First-principles data

DFT-r2SCAN run on ThAl4C4 (space group I4/m), Ge substituting for Al, 1 in 12 finished: N(E) within ~0.4 eV of E_F = 0.071 states/eV per atom
DFT-PBE run on In2GaAlN4 (space group No. 6), neutral missing N atom (site 3 of 4), 32-atom supercell finished: calculated largest gap near E_F = 1.716 eV, calculated ε(lowest unoccupied) − ε(highest occupied) = 0.000 eV
DFT-PBE run on SrCaSi (001) surface (space group No. 62), film thickness 9.1 Å finished: VBM depth below vacuum = 2.49 eV
PET-OMAD-S (machine-learned potential) run on chalcopyrite CGSe (110) surface, film thickness 5.9 Å finished: surface energy σ = 0.35 J/m^2
PBE+D3(BJ) run on Ta2W2Se7Te (space group P3m1), I substituting for Se (site 5 of 7), 1 in 21 finished: N(E) within ~0.4 eV of E_F = 0.404 states/eV per atom
DFT-PBE run on ZnIn2 (101) surface (space group No. 140), film thickness 4.4 Å finished: ⟨d_NN⟩ = 2.828 angstrom, geometric slab thickness excluding atomic radii = 3.243 angstrom, shortest interatomic distance = 2.673 angstrom
DFT (LDA) run on CoNiSi2 (space group No. 25) finished: N(E) within ~0.2 eV of E_F = 0.467 states/eV per atom, ⟨v_F⟩ = 3.268 10⁵ m/s, maximum local spin moment = 0.000 μ_B
DFT (LDA) run on SiSn (space group R-3m), Al substituting for Sn, 12.5% Al finished: N(E) within ~0.4 eV of E_F = 0.214 states/eV per atom
PET-MAD-S 1.6 (machine-learned potential) run on hexagonal cadmium(II) telluride (10-10) surface (space group No. 186), film thickness 15.9 Å finished: surface energy σ = 0.24 J/m^2
PET-MAD-S 1.6 (machine-learned potential) run on Na2SbPN4 (space group No. 82) finished: bulk modulus = 90 GPa
DFT-HSE06 run on Si4H, two-dimensional structure finished: calculated energy gap = 1.36 eV
PBEsol+D3(BJ) run on Sn2SiGe3 (010) surface (space group No. 8), slab thickness 8.4 Å, H-passivated finished: calculated E_g^dir = 1.115 eV